DFT results

We ran r2SCAN on HSE06 geometries on the F<sub>i</sub>-Zn<sub>Si</sub> complex in c-Si (charge +1, spin 1, about Cs symmetry) (remark: the ground state is unsure; not fully relaxed; sensitive to the k-mesh) and found that its net spin on all the F atoms is 0.02 electrons, its net spin on all the Si atoms is 1.78 electrons and its net spin on all the Zn atoms is 0.19 electrons.

When the F<sub>i</sub>-N<sub>O</sub> complex in alpha-quartz SiO<sub>2</sub> (charge +1, spin 1/2, about C1 symmetry) is calculated with HSE06, the net spin on all the F atoms is 0.14 electrons, the net spin on all the N atoms is 0.78 electrons, the net spin on all the O atoms is 0.09 electrons and the net spin on all the Si atoms is -0.01 electrons.